Simulation summary

4H-SiC (space group P63mc), Sc on Si's site next to interstitial O, 4H polytype, charge +1, spin 1, on the quasi-cubic site of Si, about C1 symmetry, nucleus: Si with 1 O at 1.68 Å and 3 C at 1.84 to 1.86 Å, 2.63 Å from the atom with the most spin by DD-PBE0 on HSE06 geometries (remark: the ground state is unsure; the isotropic part lacks core polarization) => isotropic ²⁹Si hyperfine coupling a -15.6 MHz, axial ²⁹Si hyperfine coupling b (A∥ = a + 2b) -2.03 MHz
diamond cubic Si (space group Fd-3m), Se on Si's site next to interstitial O, charge +1, spin 1/2, about Cs symmetry, nucleus: Si with 1 O at 1.60 Å, 2 Si at 2.32 Å and 1 Se at 2.44 Å, 4.09 Å from the atom with the most spin by hybrid DFT (HSE06) (remark: probably depends on the cell's size; the isotropic part lacks core polarization) => isotropic ²⁹Si hyperfine coupling a -12.9 MHz, axial ²⁹Si hyperfine coupling b (A∥ = a + 2b) -5.82 MHz